Computed values

| Formula | Space group | System | Theory | Remark | Smallest-magnitude principal value of the ⁶⁹Ga hyperfine tensor [MHz] | Intermediate-magnitude principal value of the ⁶⁹Ga hyperfine tensor [MHz] | ⁶⁹Ga principal hyperfine coupling constant (largest in magnitude) [MHz] |
|---|---|---|---|---|---|---|---|
| wurtzite GaN | P6$_3$mc, hexagonal | In$_{\mathrm{Ga}}$-Li$_{\mathrm{Ga}}$ pair, charge 0, spin 1, about C1 symmetry, nucleus: Ga with 4 N at 1.92 to 1.95 Å, 1.95 Å from the atom with the most spin | HSE06 hybrid DFT | the isotropic part lacks core polarization | -50.9 | -53.0 | -53.8 |